TlInSn2Br6 (R3) | r2SCAN+rVV10 shifted to the HSE06 gap | direct-transition absorption onset at α = 1 × 10⁴ cm⁻¹ 3.49 eV | calculated absorption onset energy minus bandgap 0.19 eV | direct-transition absorption onset at α = 10 × 10⁴ cm⁻¹ 3.63 eV | optical absorption coefficient for vertical transitions at a wavelength of 589 nm 0.00 per μm | ideal solar cell efficiency for a 0.5 μm thick absorber with direct absorption only 1.2 %
Ag3PbBr2F6 (C2/m) | HSE06 hybrid DFT | calculated energy band gap 0.00 eV
Ho3ReO7 (C2221) | r2SCAN meta-GGA | incompressibility 163 GPa
SrMgPd5P2 (P4/mmm) | r2SCAN meta-GGA | 450 nm reflectance 55 % | 550 nm reflectance 57 % | 633 nm reflectance 63 % | 650 nm reflectance 63 %
Sc5Sn2Ge2 (Cmce) | r2SCAN meta-GGA | calculated energy band gap 0.00 eV
BaCd(SeO4)2 (R-3) | r2SCAN meta-GGA | electron effective mass for density of states calculations 0.48 mₑ | NC (300 K) 8.3e+18 per cm³ | energy separation between the two lowest conduction bands 1.64 eV | mh* 5.4 mₑ | density-of-states mass md* for holes 18 mₑ | effective valence band density of states (300 K) 1.9e+21 per cm³
Rb2HfS3 (Cmcm) | HSE06 hybrid DFT | calculated minimum vertical gap between the valence and conduction bands 2.83 eV | calculated band-gap energy (incl. SOC) 2.83 eV | calculated Eg^dir (with SOC) 2.83 eV
Rb2BeTiSe4 (Fddd) | r2SCAN+rVV10 | average QTAIM atomic volume of Rb 29.5 Å³ | average QTAIM atomic volume of Be 2.5 Å³ | average QTAIM atomic volume of Ti 10.7 Å³ | average QTAIM atomic volume of Se 41.0 Å³
HfPdSn (P63mc) | r2SCAN meta-GGA | perceptual lightness L* 75 | CIELAB a* 1 | CIELAB b* (+ yellow, − blue) 2 | C* (CIELAB color) 2
Y3Mg3PtCu2 (P-62m) | r2SCAN meta-GGA | shear modulus μ 18.9 GPa | E-modulus 52.0 GPa | ν 0.37 | density 5.70 g cm⁻³ | inverse volume compressibility 69.3 GPa | AU 0.65
TiPd2Ag (P4/mmm) | r2SCAN meta-GGA | Ti 3d PDOS per atom integrated over occupied states 2.7 | centre of gravity of the occupied Ti 3d states with respect to the Fermi energy -2.64 eV | Pd 4d PDOS per atom integrated over occupied states 9.3 | centre of gravity of the occupied Pd 4d states with respect to the Fermi energy -3.58 eV | Ag 4d PDOS per atom integrated over occupied states 9.8 | centre of gravity of the occupied Ag 4d states with respect to the Fermi energy -5.03 eV
La10Ga5Br4 (I4/mcm) | r2SCAN+rVV10 | 400–700 nm absorption cross section per volume of a sphere in water in the small-particle limit 21 μm²/μm³ | 700–1350 nm absorption cross section per volume of a sphere in water in the small-particle limit 5.6 μm²/μm³